Within r²SCAN, the (100) surface of GeMoO4 (space group I41md) (ending in O over GeMoO2) is found to have an outer atoms move out from slab middle (O) of 0.01 Å.
Within r²SCAN+rVV10 with HSE06 band edges, Y_Ca in rocksalt CaSe (in the growth that favours it most) is found to have a formation energy with Fermi level in mid gap of -1.01 eV.
V_Sr in SrCaSn (space group Pnma) (in the growth that favours it most) was studied in r²SCAN with HSE06 band edges, where its formation energy with Fermi level at valence band top (charge +2) equals 2.71 eV, its formation energy with Fermi level at valence band top (charge 0) equals 2.14 eV, its formation energy with Fermi level at valence band top (charge -1) equals 2.15 eV and its formation energy with Fermi level at valence band top (charge -2) equals 2.20 eV.
A (11-1) slab of CaIrO4 (space group P2_1) (outermost layer O, subsurface O, O and Ca) was studied in r²SCAN, where its work function equals 5.89 eV.
Within HSE06, a (11-20) slab of VSiF6 (space group R-3) (outermost layer F, subsurface F and F, from the bulk band edges) is found to have an electron affinity of 1.56 eV.
V_C in AgC6F5 (space group Cmcm) (site 4c at 0 0.4 0.25) was studied in r²SCAN+rVV10 with HSE06 band edges (remark: further charges may be stable), where its zero phonon line (hole capture at charge -1) equals 2.11 eV, its relaxation energy (hole capture at charge -1) equals 0.29 eV, its emission peak if radiative (hole capture at charge -1) equals 1.83 eV and its emission width at 300 K (hole capture at charge -1) equals 0.43 eV.
Within r²SCAN, a dilute solid solution of bismuth in MgNi3B2 (space group P6_422) (remark: it replaces Mg) is found to have a heat of solution at saturation of 2.01 eV and a change of volume of 8.0 Å³ per solute atom.
The In_Sn–Zn_Sn pair in rutile SnO2 was studied in HSE06 (remark: the host may rearrange around In_Sn–Zn_Sn(0); the host may rearrange around Zn_Sn(+2)), where its binding energy (positive if they attract) (Fermi level at the valence band's top) equals 0.58 eV.
A (010) slab of EuAuIn4 (space group Cmcm) (outermost layer a half layer of In, subsurface In) was studied in r²SCAN, where its outer atoms move out from slab middle (In) equals -0.15 Å.
Se on Zn's site in Zn4SeS3 (space group P-43m) was studied in HSE06, where its emission width at 300 K (hole capture at charge -1) equals 0.64 eV.
V_Sb in kyawthuite (BiSbO4) (space group C2/c) was studied in r²SCAN with HSE06 band edges, where its unpaired electrons (charge -5) equals 0.00.
Te_Hg in HgCd2Te3 (space group Cmc2_1) was studied in HSE06, where its transition level above valence band (+2/+1) equals 0.09 eV, its transition level below conduction band (+2/+1) equals 0.97 eV, its transition level above valence band (+1/0) equals 0.25 eV and its transition level below conduction band (+1/0) equals 0.81 eV.
Zn2Ti3O8 (space group C2/m) was studied in r²SCAN, where its nearest neighbours (Ti–O) equals 1.90 Å and its nearest neighbours (Zn–O) equals 1.95 Å.
Within HSE06, a (010) slab of Mg3ZnO4 (space group Cmmm) (outermost layer Mg2O2, subsurface MgZnO2, from the bulk band edges) is found to have an ionization potential of 5.96 eV.
Within r²SCAN with HSE06 band edges, In_Ba in Ba2InGaO5 (space group Imma) (in the growth that favours it most) is found to have a formation energy with Fermi level at valence band top (charge +1) of -0.46 eV and a formation energy with Fermi level at valence band top (charge -1) of 3.80 eV.
Within r²SCAN+rVV10, LaYGeCl2 (space group P3m1) is found to have a computed layer band gap of 0.52 eV and a computed layer least direct gap of 0.78 eV.
Within r²SCAN, a (121) slab of sinhalite (MgAlBO4) (outermost layer O (out of Mg2BO3), subsurface a half layer of O, 3 O, Mg2BO2 (out of Mg2BO3) and Al4B2O2) is found to have a computed gap at face of 4.43 eV.
Within r²SCAN, a random solid solution of Cu2Zn0.75Mg0.25SiSe4 (space group Pmn2_1) is found to have a mixing energy of 0.7 meV/atom, an interaction parameter of 0.028 eV per shared site, a density of 5.12 g/cm³ and a volume above Vegard's law of 0.0 %.
The (103) surface of Li2LaTa2O7 (space group I4/mmm) (ending in half a plane of O over O and Li) was studied in r²SCAN, where its tensile surface stress averaged over directions equals 0.5 N/m.
Migration of the P interstitial in ZrSiO4 (space group I4_1/amd) (zircon-type, q=+5) was studied in HSE06 (remark: r2SCAN's barrier changed by -0.30 eV from the smaller supercell to the larger, so it may not be converged in the cell's size; In r2SCAN a form with the displaced host atom further from the guest, or the host further rearranged, lies up to 0.6 eV below the lowest compact form), where its migration barrier (along [0 0 1]) equals 1.48 eV.
Within r²SCAN+rVV10, TiS2 (space group R-3m) is found to have an exfoliation energy of 13.1 meV/Å², an exfoliation energy of 44 meV/atom, an exfoliation energy from a better stacking of 21.1 meV/Å² and a layer ionisation energy of 6.08 eV.
Within r²SCAN, a (010) slab of Gd2Si2O7 (space group P2_1/c) (outermost layer O (out of GdO), subsurface a half layer of O, a half layer of O, Si, O, Gd (out of GdO) and GdSiO, from the bulk band edges) is found to have an ionization potential of 7.88 eV.
A random solid solution of (BixIn1−x)2Se3 (x = 0.9445) (space group R-3m) was studied in r²SCAN+rVV10, where its mixing energy equals 1.2 meV/atom, its interaction parameter equals 0.060 eV per shared site, its density equals 7.41 g/cm³ and its volume above Vegard's law equals 0.0 %.
Within HSE06, the As_Ga–B_Ga pair in zincblende GaAs (remark: shallow levels aren't counted) is found to have a highest stable charge of 2 e and a lowest stable charge of 0 e.
The (001) surface of La2NiAl4Ge2 (space group I4/mmm) (ending in La over Ge) was studied in r²SCAN, where its surface energy equals 0.76 J/m².
Within r²SCAN, a (110) slab of A15 V3Al (outermost layer 2 Al, subsurface 2 V) is found to have a work function of 4.39 eV.
Interstitial P in RbNaZn2P2 (space group P-3m1) was studied in r²SCAN with HSE06 band edges (remark: further charges may be stable), where its unpaired electrons (charge 0) equals 1 and its unpaired electrons (charge -1) equals 0.00.
Within HSE06, the (010) surface of Ga2TaSbO8 (space group Cmmm) (ending in 2 O over Ga2TaSbO4, from the bulk band edges) is found to have an electron affinity of 5.02 eV.
A (110) slab of BaPt2Sb2 (space group C2/m) (outermost layer Pt, subsurface BaPtSb) was studied in r²SCAN, where its tensile surface stress averaged over directions equals 1.9 N/m.
Within HSE06, the (100) surface of Cu2InAlSeS3 (space group P1) (ending in S over Al, from the bulk band edges) is found to have an electron affinity of 4.23 eV.
F_S in AgCd2InS4 (space group I-42m) (in the growth that favours it most) was studied in r²SCAN+rVV10 with HSE06 band edges, where its formation energy with Fermi level in mid gap equals 1.16 eV.
O on N's site in InAl7N8 (space group Cm) (site 4b at 0.03 0.27 0.19, in equilibrium with the phases into which the crystal would decompose) was studied in r²SCAN with HSE06 band edges (remark: further charges may be stable), where its formation energy with Fermi level in mid gap equals 0.42 eV.